Calculations on Te substituting for Sb in Th3Sb4 (I-43d) (1 in 16) with HSE (remark: doubtful: it includes the strain energy of another functional's geometry) yield a substitution energy of -0.31 eV.
Calculations on the neutral Cr vacancy in a sheet of LiCrBr$_{4}$ (36-atom cell, chemical potentials of the pure elements) with r²SCAN yield a formation energy of 6.25 eV.
Calculations on a (111) film of Ni6Zn2N (about 12 Å thick (on the ordered crystal's own axes), with Co for the outermost Ni) with GGA-PBEsol yield a density of states within about 0.2 eV of the Fermi level of 0.873 states/eV per atom, a spin polarisation near the Fermi level of -55.01 % and a largest spin moment on one atom of 1.047 μB.
Calculations on the (100) facet of TiNi$_{4}$Cu$_{3}$ (I4/mmm, No. 139) (3.6 Å thin film) with GGA-PBEsol yield a work function of 4.76 eV.